MACE-MPA-0 (machine-learned potential) gives intermetallic BaNi2Cd [No. 166] (remark: without LO-TO splitting) a maximum zone-center phonon frequency (no LO-TO splitting) of 193 cm⁻¹.

DFT (PBEsol) gives KLaHgBr6 [P312] (at 1 GPa) a volume per atom of 34.4 Å³ per atom.

hybrid DFT (HSE06) gives gadolinium zirconium oxide (Gd3ZrO) [No. 115] (uniaxial strain ε = -1.5% along [001]) a volume per atom of 23.8 Å³ per atom.

AM05 gives CsSbTeO6 [No. 149] a computed smallest direct gap of 3.074 eV.

DFT-LDA gives In2CF2 [No. 164] a volume per atom of 12.7 Å³ per atom.

MACE-MPA-0 (machine-learned potential) gives intermetallic TiNb2Mo3 [No. 35] (remark: without LO-TO splitting) a maximum zone-center phonon frequency (no LO-TO splitting) of 228 cm⁻¹.

DFT (PBEsol) predicts that intermetallic LaPd3Au2 [No. 191] has a density of states N(E) averaged over approximately E_F ± 0.4 eV of 0.462 states/eV per atom and a maximum zone-centre vibrational frequency of the computational cell of 246.3 cm⁻¹.

hybrid DFT (HSE06) predicts that intermetallic BaPtZn [No. 187] (remark: doubtful: it includes the strain energy of another functional's geometry) has an E_f of -0.71 eV atom⁻¹.